DFT results

According to r²SCAN, a neutral Al-on-Au antisite in Au3Ag7Al (P3) (33-atom cell, from the pure elements) has an E_f of -0.22 eV.
According to GGA-PBEsol, the neutral point defect V_Sc (site 2 of 2) in Sc4Hf3ZrN8 (R-3m) (32-atom cell, from the pure elements) has an E_f of 4.43 eV.
At the AM05 level, a neutral H interstitial in InAl6P4As3 (R3m) (42-atom cell, from the pure elements) (remark: doubtful: it includes the strain energy of another functional's geometry) shows an E_f of 1.65 eV.
According to GGA-PBEsol, the neutral point defect Ni_Zn in Zr3Ir2NiZn2Ga (Cm) (27-atom cell, from the pure elements) has an E_f of 0.55 eV.
At the GGA-PBEsol level, the neutral point defect H_i in KCd2F5 (Immm) (32-atom cell, from the pure elements) shows an E_f of 0.86 eV.
According to PET-OMat-S (machine-learned potential), the neutral point defect v_Cr (next to 4 Cr and 4 V) in VCr2Mn (F-43m) (32-atom cell, from the pure elements) has an E_f of 2.18 eV.
According to LDA, the neutral point defect V_Sb in Sr4Sb3 (I-43d) (28-atom cell, Sr-rich) has an E_f of -1.64 eV.
At the MACE-MPA-0 (machine-learned potential) level, the neutral point defect V_Si in YRh2GaSi (P4/nmm) (30-atom cell, from the pure elements) shows an E_f of 2.82 eV.
According to HSE, a neutral Zr vacancy (next to 3 C and 3 N) in Hf2Zr3C2N3 (Cm) (30-atom cell, from the pure elements) (remark: doubtful: it includes the strain energy of another functional's geometry) has an E_f of 5.78 eV.
At the GGA-PBEsol level, the neutral point defect In_Ca in CaPdIn5 (P4/mmm) (28-atom cell, from the pure elements) shows an E_f of 2.31 eV.
According to r²SCAN+SOC, the neutral point defect P_S in Zr4P3S (R-3m) (32-atom cell, from the pure elements) (remark: doubtful: it includes the strain energy of another functional's geometry) has an E_f of 0.25 eV.
At the r²SCAN+rVV10 level, the neutral point defect V_Mo (site 1 of 3) in W2Mo3S6Se4 (Cm) (30-atom cell, from the pure elements) (remark: doubtful: it includes the strain energy of another functional's geometry) shows an E_f of 6.54 eV.
According to r²SCAN+D3(BJ), the neutral point defect V_O (next to 2 Ti) in Ba3Ti2SnO9 (Cmm2) (30-atom cell, from the pure elements) has an E_f of 6.33 eV.
At the SevenNet-l3i5 (machine-learned potential) level, the neutral point defect Sn_i in Sn3Ge3Si10 (Cm) (32-atom cell, from the pure elements) shows an E_f of 2.67 eV.
According to SevenNet-0 (machine-learned potential), the neutral point defect V_Lu (4-fold site) in Lu5Ga3O (Fmmm) (36-atom cell, from the pure elements) has an E_f of 1.39 eV.
At the r²SCAN level, the neutral point defect N_i in ZrWN (P4/nmm) (24-atom cell, from the pure elements) shows an E_f of -3.19 eV.